DFT results

| Crystal | Space group | Case | Method | Result |
|---|---|---|---|---|
| pyrite-type platinum pernitride | - | ε_[001] = -1.5%, uniaxial | r²SCAN | strain energy E_s 5.108 meV/atom; uniaxial stress (tension positive) -11.91 GPa |
| CaO2 | Cmcm | -1.5% biaxial strain in the (001) plane | PET-OMat-S (machine-learned potential) | strain energy E_s 2.934 meV/atom; average in-plane normal stress (+ tensile, − compressive) -2.258 GPa |